Simulation summary

Crystal & Symmetry & Case & Theory & Remark & Result \\
\hline
tetragonal SrC2 & I4/mmm & under biaxial strain of -2.4% in the (110) plane & DFT-PBEsol & - & E_strained − E_unstrained 13.39 meV/atom; mean in-plane stress σ∥ (positive = tensile) -4.545 GPa \\
Ti2GaB6 & R-3m & - & PET-OMat-S (machine-learned potential) & - & volume 8.8 Å³ per atom \\
ordered In0.2Ga0.8P & R3m & - & DFT (r2SCAN) & - & length of lattice vector a 3.916 Å; cell parameter along the c axis 48.15 Å; ρ 4.274 g/cm³; avg. NN distance rNN 2.373 Å; minimum first-shell distance around Ga 2.348 Å; first-shell Ga bond distance (max.) 2.387 Å \\
Ag4SnSb & C2/m & - & DFT-PBEsol & - & softest optical mode frequency at q = 0 (negative if unstable) 35.15 1/cm \\
Fe2InB2 & Cmmm & - & DFT (r2SCAN) & - & density of states within about 0.4 eV of the Fermi energy 0.380 states/eV per atom; maximum local spin moment 1.582 μB \\
ordered Sc0.25Ga0.5Al0.25N & R-3m & - & HSE12 & - & computed Eg 3.08 eV \\
ZrNbV2Ge2 & P4mm & - & HSEsol & - & K0 193 GPa \\
VRuIr2O8 & Immm & - & PBEsol+U & doubtful: the run may have ended in a false, metastable or unconverged electronic or spin state & density of states within about 0.4 eV of the Fermi energy 0.509 states/eV per atom; spin polarization near EF 14.67 %; maximum local spin moment 0.065 μB \\
LaIr2Zn2 & I4/mmm & - & HISS+SOC & - & computed Eg 0.00 eV \\
Zr3PtPd2Al3 & P-62m & - & DFT (r2SCAN) & - & volume 17.7 Å³ per atom \\
Al2B2SbAs3 & Cm & - & DFT (LDA) & - & density of states within about 0.2 eV of the Fermi energy 0.083 states/eV per atom \\
HfNbSi2As2 & P4mm & - & DFT-PBEsol & - & stiffness matrix element C33 306.7 GPa; stiffness matrix element C44 88.85 GPa; free-carrier plasma energy averaged over all directions 3.573 eV; unscreened plasma energy in the basal plane 4.155 eV; intraband plasma frequency ωp (E ∥ c) 1.941 eV; directionally averaged resistivity–mean free path product 23.80 10⁻¹⁶ Ω m² \\
WTiSi2 & P4mm & - & DFT-PBEsol & - & volume 14.1 Å³ per atom \\
CsRb2InBr3Cl & Pm & under biaxial strain of -0.8% in the (001) plane & DFT (r2SCAN) & - & length of lattice vector a 8.314 Å; unit cell dimension b 4.855 Å; cell parameter along the c axis 8.513 Å; ρ 3.536 g/cm³; avg. NN distance rNN 3.312 Å; minimum first-shell distance around Cl 3.234 Å \\
ZnTl2SiSe4 & I-42m & - & SOGGA11 & doubtful: it relaxed to a cell whose proportions differ from the given one's by over 8% & directional harmonic mean hole mass ⟨1/mh*⟩⁻¹ 3.702 m0 \\
HgV2O6 & C2/m & - & r²SCAN+rVV10 & - & conduction-band effective mass 1.32 m0 \\